* a free-standing (100) film of 6 cation layers cut from antipolar orthorhombic (Pbca) Hf0.5Zr0.5O2, indexed on a 10.0 × 5.2 × 5.1 Å cell, Hf and Zr in alternate planes, with 1 HF taken up on each face per 27 Å² cell: one-shot HSE06 on r2SCAN+rVV10 orbitals and geometries (remark: not checked against measurements; sensitive to the arrangement of H; the k-mesh can miss a band edge) depth of the bulk conduction band minimum below the mean vacuum level of the two faces 3.29 eV
* N2O adsorbed on bare bixbyite Y2O3(111), coverage 0.52 per nm², intact: r2SCAN+rVV10 surface deformation energy 0.03 eV, deformation energy of the adsorbate 0.02 eV, interaction energy of the deformed adsorbate and surface -0.59 eV, non-local van der Waals contribution to the adsorption energy -0.15 eV, adsorption ΔZPE 0.02 eV, highest adsorbate harmonic frequency 2361 cm⁻¹
* wurtzite AlN (P63mc), Hf on Al's site next to Li on Al's site, charge +1, spin 1, about Cs symmetry, nucleus: Hf with 5 N at 1.99 to 2.82 Å, part of the defect, 4.43 Å from the atom with the most spin: HSE06 hybrid DFT local spin population from Voronoi analysis 0.003 electrons, p-projected spin magnetization within the atom's PAW sphere 0.001 electrons, integrated d spin density inside the atomic PAW sphere 0.003 electrons
* GaAs, Cl at the As position, spin state with total moment 1 μB for defect charge +1 and 0 μB for defect charge 0: HISS (remark: one charge is never the lowest (negative U); such values missed their lab check) relaxation energy in charge state 0, from the equilibrium geometry of charge state +1 0.68 eV